## orthorhombic V$_2$W$_3$C$_5$ [Amm2, No. 38]
r2SCAN results
resistivity at 300 K: 38 μΩ cm

## monoclinic Rb$_3$KN$_4$F$_2$ [Cm, No. 8]
PBEsol results
volume: 20 Å³ per atom

## trigonal CsGeSbI$_6$ [P312, No. 149]
TASK results
computed band gap: 3.2 eV

## tetragonal Co$_2$Ni$_2$GeTi [P4mm, No. 99]
r2SCAN results
remark: doubtful: it relaxed to a cell whose proportions differ from the given one's by over 8%; without LO-TO splitting
highest zone-center phonon frequency: 306 cm⁻¹

## rhombohedral LaIn$_3$Cu$_4$O$_8$ [R$\bar{3}$m, No. 166]
HSE06 results
remark: doubtful: it includes the strain energy of another functional's geometry
energy of mixing from LaCuO2 and InCuO2 in the R-3m structure: 51.12 meV/atom

## monoclinic barium yttrium tantalate (Ba$_2$YTaO$_6$) [C2/m, No. 12]
HSE06 results
formation energy: -3.3 eV per atom

## tetragonal Y$_4$SbS$_3$ [I4/mmm, No. 139]
HSE06 results
volume: 23 Å³ per atom

## monoclinic Mg$_2$Mn$_2$S$_3$Te [Pm, No. 6]
LDA results
largest spin moment on one atom: 3.398 μB

## rhombohedral Sr$_2$RuGa [R3m, No. 160], +0.75% biaxial strain parallel to (0001)
PBEsol results
volume: 32 Å³ per atom

## CsCuO [Cmcm]
DD-PBE0 results
computed smallest direct gap: 3.204 eV

## tetragonal La$_2$PdZnAs$_2$O$_2$ [P$\bar{4}$m2, No. 115], uniaxially strained by +0.8% along [100]
r2SCAN results
lowest optical phonon at the zone centre (negative if imaginary): 51.68 cm⁻¹

## tetragonal Ir$_4$PtAl$_5$ [P4/mmm, No. 123]
N12 results
volume: 14 Å³ per atom

## tetragonal Zn$_2$GeSiN$_4$ [I$\bar{4}$, No. 82], -2% biaxial strain parallel to (001)
r2SCAN results
energy relative to the unstrained cell: 7.517 meV/atom
mean in-plane stress, positive in tension: -5.631 GPa

## tetragonal Cd$_4$SSe$_2$Te [P$\bar{4}$m2, No. 115]
PET-OMAD-S (machine-learned potential) results
lowest optical phonon at the zone centre (negative if imaginary): 31.97 cm⁻¹

## orthorhombic ZnBiTe [Pmn2$_1$, No. 31]
r2SCAN results
lowest optical phonon at the zone centre (negative if imaginary): 30.40 cm⁻¹

## Na2MgHgF6 [R3], +1% uniaxial strain along [1-100]
r2SCAN results
lowest optical phonon at the zone centre (negative if imaginary): 104.1 cm⁻¹
mean electronic relative permittivity: 2.213
long-wavelength refractive index (mean over directions): 1.488